gas-phase dissociative electron attachment e⁻ + Mo(SiMe3)F5 → MoF5 + SiMe3⁻ by PBE0-D3(BJ)//ωB97X-D3(BJ) (remark: not checked against measurements; the neutral has a lower form) -> thermodynamic threshold energy at 0 K 0.69 eV
dissociative electron attachment to gas-phase WO₂I₂ yielding O⁻ and WOI₂ by ωB97M-V//ωB97X-D3(BJ) (remark: not checked against measurements; unsure, as CCSD(T) disagrees) -> thermodynamic threshold energy at 0 K 5.28 eV